DFT results

Crystal & Symmetry & Functional & Result \\
\hline
Rh3Fe3Si2 & R3m & r²SCAN & n(Fe 3d) per atom summed over filled states 6.6; mean energy of the filled iron 3d states measured from the Fermi level -3.52 eV; n(Rh 4d) per atom summed over filled states 8.4; mean energy of the filled rhodium 4d states measured from the Fermi level -3.83 eV; n(Si 3p) per atom summed over filled states 3.0; mean energy of the filled silicon 3p states measured from the Fermi level -5.10 eV \\
TiFe2Ba3O9 & P-3m1 & r2SCAN+U & n(Ba 5p) per atom summed over filled states 5.9; mean energy of the filled barium 5p states measured from the Fermi level -9.87 eV; n(Fe 3d) per atom summed over filled states 5.7; mean energy of the filled iron 3d states measured from the Fermi level -5.73 eV; n(Ti 3d) per atom summed over filled states 2.0; mean energy of the filled titanium 3d states measured from the Fermi level -2.88 eV \\
BaAg6Zn6 & Immm & r²SCAN & n(Ba 5p) per atom summed over filled states 6.0; mean energy of the filled barium 5p states measured from the Fermi level -13.45 eV; n(Ag 4d) per atom summed over filled states 9.9; mean energy of the filled silver 4d states measured from the Fermi level -5.05 eV; n(Zn 3d) per atom summed over filled states 10; mean energy of the filled zinc 3d states measured from the Fermi level -7.62 eV \\
Al5PtCe & P4/mmm & r²SCAN & n(Al 3p) per atom summed over filled states 1.9; mean energy of the filled aluminum 3p states measured from the Fermi level -3.43 eV \\
AgPt5La7 & Cmcm & r²SCAN & n(Ag 4d) per atom summed over filled states 9.7; mean energy of the filled silver 4d states measured from the Fermi level -5.17 eV \\
Zn8Mg3La3 & Immm & r²SCAN & n(La 5d) per atom summed over filled states 3.1; mean energy of the filled lanthanum 5d states measured from the Fermi level -1.80 eV; n(La 4f) per atom summed over filled states 0.2; mean energy of the filled lanthanum 4f states measured from the Fermi level -1.16 eV; n(Zn 3d) per atom summed over filled states 10; mean energy of the filled zinc 3d states measured from the Fermi level -7.26 eV \\
AuCoTa2 & P4mm & r²SCAN & n(Ta 5d) per atom summed over filled states 4.0; mean energy of the filled tantalum 5d states measured from the Fermi level -2.71 eV; n(Co 3d) per atom summed over filled states 7.9; mean energy of the filled cobalt 3d states measured from the Fermi level -2.01 eV; n(Au 5d) per atom summed over filled states 9.5; mean energy of the filled gold 5d states measured from the Fermi level -5.79 eV \\
BiZrY & P4/nmm & r2SCAN+rVV10 & n(Y 4d) per atom summed over filled states 2.2; mean energy of the filled yttrium 4d states measured from the Fermi level -1.96 eV; n(Zr 4d) per atom summed over filled states 3.2; mean energy of the filled zirconium 4d states measured from the Fermi level -1.45 eV; n(Bi 6s) per atom summed over filled states 1.5; mean energy of the filled bismuth 6s states measured from the Fermi level -11.67 eV \\
C20H23N3O7 & P1 & r2SCAN+rVV10 & n(N 2p) per atom summed over filled states 3.6; occupied N 2p band centre relative to the VBM -6.17 eV \\
C3H11IN2 & P21/c & r2SCAN+rVV10 & n(I 5p) per atom summed over filled states 5.7; occupied I 5p band centre relative to the VBM -0.39 eV \\
CH5Br3SZn & P1 & r2SCAN+rVV10 & n(Zn 3d) per atom summed over filled states 10; occupied Zn 3d band centre relative to the VBM -5.59 eV; n(C 2p) per atom summed over filled states 3.4; n(H 1s) per atom summed over filled states 0.7; occupied H 1s band centre relative to the VBM -6.34 eV; n(S 3p) per atom summed over filled states 3.9 \\
Hf2NiGeSi & C2/m & r²SCAN & n(Hf 5d) per atom summed over filled states 3.2; mean energy of the filled hafnium 5d states measured from the Fermi level -2.69 eV; n(Ni 3d) per atom summed over filled states 8.9; mean energy of the filled nickel 3d states measured from the Fermi level -2.63 eV; n(Ge 4s) per atom summed over filled states 1.2; mean energy of the filled germanium 4s states measured from the Fermi level -9.72 eV \\
ZnPdIrZr & I-4m2 & r²SCAN & n(Zr 4d) per atom summed over filled states 3.1; mean energy of the filled zirconium 4d states measured from the Fermi level -3.09 eV; n(Ir 5d) per atom summed over filled states 8.2; mean energy of the filled iridium 5d states measured from the Fermi level -2.81 eV; n(Pd 4d) per atom summed over filled states 9.2; mean energy of the filled palladium 4d states measured from the Fermi level -3.81 eV \\
MnNi3 & R-3m & r²SCAN & n(Mn 3d) per atom summed over filled states 5.7; mean energy of the filled manganese 3d states measured from the Fermi level -2.47 eV; n(Ni 3d) per atom summed over filled states 8.8; mean energy of the filled nickel 3d states measured from the Fermi level -2.14 eV \\
A15 GaMo3 & - & r²SCAN & n(Mo 4d) per atom summed over filled states 5.2; mean energy of the filled molybdenum 4d states measured from the Fermi level -2.74 eV; n(Ga 4s) per atom summed over filled states 1.0; mean energy of the filled gallium 4s states measured from the Fermi level -7.75 eV; n(Ga 4p) per atom summed over filled states 2.3; mean energy of the filled gallium 4p states measured from the Fermi level -3.48 eV \\
CuHfGe & Pnma & r²SCAN & n(Hf 5d) per atom summed over filled states 3.2; mean energy of the filled hafnium 5d states measured from the Fermi level -2.63 eV; n(Cu 3d) per atom summed over filled states 9.7; mean energy of the filled copper 3d states measured from the Fermi level -3.93 eV; n(Ge 4s) per atom summed over filled states 1.3; mean energy of the filled germanium 4s states measured from the Fermi level -9.79 eV \\
Pd3TiCa2As4 & P-4m2 & r²SCAN & n(Ti 3d) per atom summed over filled states 2.9; mean energy of the filled titanium 3d states measured from the Fermi level -2.06 eV; n(Pd 4d) per atom summed over filled states 9.3; mean energy of the filled palladium 4d states measured from the Fermi level -3.56 eV; n(As 4s) per atom summed over filled states 1.7; mean energy of the filled arsenic 4s states measured from the Fermi level -11.55 eV \\
Mn2Ba2PO3F7 & P21/c & r2SCAN+U & n(O 2p) per atom summed over filled states 5.1; occupied O 2p band centre relative to the VBM -4.25 eV; n(F 2p) per atom summed over filled states 5.8; occupied F 2p band centre relative to the VBM -4.15 eV \\
YbCmSe3 & Cmcm & r2SCAN+rVV10 & n(Se 4p) per atom summed over filled states 4.5; mean energy of the filled selenium 4p states measured from the Fermi level -2.04 eV \\
Al3Nb12Sb & Pmmm & r²SCAN & n(Nb 4d) per atom summed over filled states 4.3; mean energy of the filled niobium 4d states measured from the Fermi level -1.83 eV; n(Al 3p) per atom summed over filled states 2.2; mean energy of the filled aluminum 3p states measured from the Fermi level -2.43 eV; n(Sb 5s) per atom summed over filled states 1.3; mean energy of the filled antimony 5s states measured from the Fermi level -10.69 eV \\
Ra2MnPaO6 & I4/mmm & r2SCAN+U & n(O 2p) per atom summed over filled states 5.0; occupied O 2p band centre relative to the VBM -2.61 eV \\
NiZnMg14O16 & Pmmm & r2SCAN+U & n(Zn 3d) per atom summed over filled states 9.9; occupied Zn 3d band centre relative to the VBM -4.85 eV; n(Ni 3d) per atom summed over filled states 8.2; occupied Ni 3d band centre relative to the VBM -2.80 eV; n(O 2p) per atom summed over filled states 5.5; occupied O 2p band centre relative to the VBM -2.72 eV \\
TaCa2Na3Se6 & C2/m & r2SCAN+rVV10 & n(Ta 5d) per atom summed over filled states 3.4; n(Se 4p) per atom summed over filled states 5.0; occupied Se 4p band centre relative to the VBM -1.84 eV \\
ZnPd6Ba2P & R-3m & r²SCAN & n(Ba 5p) per atom summed over filled states 6.0; mean energy of the filled barium 5p states measured from the Fermi level -13.51 eV; n(Pd 4d) per atom summed over filled states 9.5; mean energy of the filled palladium 4d states measured from the Fermi level -2.60 eV; n(Zn 3d) per atom summed over filled states 10; mean energy of the filled zinc 3d states measured from the Fermi level -6.84 eV \\